Simulation summary

According to DFT-PBEsol, KZrSe2F (P21/m) (remark: without LO-TO splitting) has a highest Γ-point phonon frequency of 489 cm^-1. At the vdW-DF-C09 level, a neutral P-on-Sn antisite in BaPd4SnP2 (P4/mmm) (32-atom cell) shows a DOS within ~0.4 eV of E_F of 0.573 states/eV per atom. At the DFT-r2SCAN level, the (100) LaRh2P2 surface (I4/mmm) (t_film = 6.2 Å) shows a vacuum work function of 4.07 eV. At the DFT-PBEsol level, the (110) Y2PtAg surface (P4/mmm) (t_film = 9.9 Å) shows a vacuum work function of 3.24 eV. At the DFT-HSE06 level, Ca3VN3 (Cmcm) shows a calculated energy band gap of 1.88 eV. At the DFT (LDA) level, the (100) surface of Ti2NbB4 (Immm) (7.6 Å film) shows a DOS within ~0.2 eV of E_F of 0.505 states/eV per atom. According to DFT-r2SCAN, BaLaCo2O5 (P4/mmm) has a DOS within ~0.4 eV of E_F of 0.532 states/eV per atom, a near-E_F spin polarization of -71.28 % and a largest atomic spin magnetic moment of 2.405 Bohr magnetons. According to MS-B86bl, the (100) SrPd2Sb2 surface (P4/nmm) (t_film = 6.9 Å) has a DOS within ~0.2 eV of E_F of 0.678 states/eV per atom. At the DFT-HSE06 level, CoAl6Ge2 (P-62m) (remark: doubtful: it includes the strain energy of another functional's geometry) shows a ΔH_f of -0.12 eV per atom. According to DFT-r2SCAN, a bismuth-on-tellurium substitution (3-fold site) in Cr4VTe8 (P-3m1) (1 in every 16 substituted) has a cell length a of 7.927 angstrom, a lattice constant c of 6.196 angstrom, a mean distance between the dopant and its 3 nearest neighbours of 2.874 angstrom and a ΔV_atom/V_atom of 0.039 %. According to DFT-r2SCAN, the (10-11) Au3Sb2 surface (P-3m1) (t_film = 9.5 Å) has a DOS within ~0.2 eV of E_F of 0.420 states/eV per atom. At the DFT-PBEsol level, Pt4Ag (I4/m) shows an incompressibility of 247 GPa.